Crystal & Space group & System & Theory & Remark & Result & measured \\
\hline
SnNi2Sc2Te (100) & No. 115 & no spin & r²SCAN+rVV10 & may be polar & surface energy 1.67 J/m2 & - \\
alpha-AgGaO2 & R-3m & carriers: electrons & a thermal average over PBEsol's bands (fitted to HSE06's) & - & electrons' conductivity mass on HSE06's bands 0.372 mₑ & - \\
VNb11O12 & No. 139 & - & r²SCAN+U & - & largest atomic moment 1.64 μB; magnetisation 0.07 T; size of the spin polarisation at Fermi level 10 %; lead of parallel spins over the best other order 23 meV per magnetic atom & - \\
W12O32N & No. 38 & - & r²SCAN & - & formation energy -2.20 eV/atom & - \\
SnCaTe2 & No. 166 & - & r²SCAN & - & calculated least direct gap 1.37 eV & - \\
γ-FeO2H & No. 36 & - & r²SCAN+U+rVV10 & - & largest atomic moment 3.97 μB; magnetisation 0.00 T; lead of parallel spins over the best other order -106 meV per magnetic atom & FeO2H (α (goethite), Pnma): ordered moment = 4 μB (for Fe); FeO2H (goethite, Pnma): saturation magnetisation = 0.0025 T (weak moment from uncompensated spins at vacancies) \\
AlGa2Mg6LiTe9 & No. 21 & - & r²SCAN+rVV10 & - & bulk modulus 33 GPa & - \\
PdSe & P42/m & temperature: 300, grain: 50 & r²SCAN & without scattering by electrons & lattice thermal conductivity in its best direction at 300 K by the Boltzmann equation in r2SCAN 10.00 W/(m K); mean lattice thermal conductivity with one isotope of each element at 300 K by the Boltzmann equation in r2SCAN 9.31 W/(m K); lattice thermal conductivity along a at 300 K by the Boltzmann equation in r2SCAN 10.00 W/(m K); lattice thermal conductivity along b at 300 K by the Boltzmann equation in r2SCAN 10.00 W/(m K); lattice thermal conductivity along c at 300 K by the Boltzmann equation in r2SCAN 7.24 W/(m K) & - \\
Ac2HPO2 & No. 44 & - & r²SCAN+D4 & - & magnetic moment 0.00 μB/atom & - \\
Cs2SnBr3F3 & P213 & - & r²SCAN & - & volume 31.3 Å³/atom & - \\
MgMo2OHTe4Cl & No. 156 & - & HSE06+D3 & - & volume 19.2 Å³/atom & - \\
TiBiSbO6 & No. 149 & - & r²SCAN+rVV10 & - & density 6.77 g/cm³; energy above competing phases 36 meV/atom; cohesive energy 5.19 eV/atom & - \\
Ta5Bi3K8O24 & No. 146 & - & G₀W₀@r²SCAN, with spin-orbit coupling where it matters, averaged at 300 K, over all directions & - & mean electron mass by G0W0 0.74 mₑ & - \\
MnTa & No. 221 & - & GGA-PBEsol & - & volume 13.8 Å³/atom & - \\
PtCo2 & No. 63 & - & r²SCAN & - & bulk modulus 231 GPa & - \\
Sc7Y6Te14 & No. 148 & - & r²SCAN & - & density 5.76 g/cm³; energy above competing phases 51 meV/atom; cohesive energy 4.57 eV/atom; states at Fermi level 0.63 per eV per atom & - \\
AlSi4C4N & No. 31 & - & HSE06 with spin-orbit coupling where it matters, at 300 K & - & density-of-states mass of the electrons in HSE06 0.60 mₑ & - \\
Zn2NCl & No. 33 & - & TASK & - & calculated excess of the least direct gap over the band gap in TASK 0.00 eV & - \\
Co2HoB2 & No. 139 & - & r²SCAN, from the Fermi surface & - & mean plasma frequency 4.48 eV & - \\
Ag2MgGeTe4 & I-42m & - & r²SCAN+rVV10 & - & magnetic moment 0.00 μB/atom & - \\
Hg2Sc2O (111) & No. 227 & - & r²SCAN+rVV10 & - & surface energy 1.01 J/m2 & - \\
calcite-type GaBO3 & - & - & r²SCAN, quasi-harmonic to first order & - & mean linear thermal expansion at 300 K by r2SCAN 6.0 10⁻⁶/K; mean linear thermal expansion from 300 to 1000 K by r2SCAN 7.6 10⁻⁶/K; mean Grüneisen parameter at 300 K by r2SCAN 1.25; thermal pressure coefficient at 300 K by r2SCAN 3.64 MPa/K & - \\
W2Lu2O9 & No. 64 & - & r²SCANh & - & electronic permittivity 3.03; lowest optical vibration at Γ 35 cm⁻¹; highest vibration at Γ, with the longitudinal shift 1020 cm⁻¹ & - \\
AuNa4O & No. 63 & - & r²SCAN, for the best-conducting or the mean polarisation & - & photon energy at which transitions between bands give an ε2 of 1 for the best-conducting or the mean polarisation 0.40 eV; energy of the lowest plasmon for the best-conducting or the mean polarisation 1.07 eV & - \\
Zr6O5 & No. 44 & - & r²SCAN & - & magnetic moment 0.00 μB/atom & - \\
Zr2Hf7Mg5N14 & No. 12 & - & r²SCAN, from the optical spectrum & - & plasma energy of the free electrons 4.43 eV & - \\
ScSbTe3 & R3m & - & vdW-DF-cx & - & magnetic moment 0.00 μB/atom & - \\
filled skutterudite CeFe4P12 & Im-3 & - & r²SCAN & - & density 5.22 g/cm³; energy above competing phases -41 meV/atom; cohesive energy 4.32 eV/atom & - \\
AuZnAgSiTe4 & No. 82 & temperature: 300 & Boltzmann equation in r²SCAN & - & mean width of the phonons, as a share of their frequency, at 300 K by the Boltzmann equation in r2SCAN 8.25 % & - \\
Cr3CN2 & No. 123 & - & r²SCAN & - & magnetic moment 0.03 μB/atom & - \\
cadmoselite (CdSe) & - & temperature: 300 & r²SCAN+rVV10 & - & lattice thermal conductivity in its best direction at 300 K by the Boltzmann equation in r2SCAN 5.58 W/(m K); mean lattice thermal conductivity with one isotope of each element at 300 K by the Boltzmann equation in r2SCAN 5.34 W/(m K); share of the heat-carrying phonons' scattering that is by four-phonon collisions in r2SCAN with dispersion forces at 300 K 45 %; free path beyond which half of the heat is carried at 300 K by the Boltzmann equation in r2SCAN 69.2 nm; lattice thermal conductivity along a at 300 K by the Boltzmann equation in r2SCAN 5.08 W/(m K); lattice thermal conductivity along b at 300 K by the Boltzmann equation in r2SCAN 5.08 W/(m K) & thermal conductivity = 6.2 W/(m K) (hexagonal, point group 6mm, single crystal, in the basal plane, 293 K) \\
Ca2Mn3O8 & R-3m & temperature: 300 & Boltzmann equation in r²SCAN & without scattering by spins & mean lattice thermal conductivity at 300 K by the Boltzmann equation in r2SCAN 20.49 W/(m K); lattice thermal conductivity in r2SCAN at 300 K in the worst direction 16.0 W/(m K); ratio of the best direction's lattice thermal conductivity to the worst's at 300 K by the Boltzmann equation in r2SCAN 1.42 & - \\